* Fe1 Ge1 Mn4 (space group Cmmm): DFT-r2SCAN net magnetization 0.00 μ_B/atom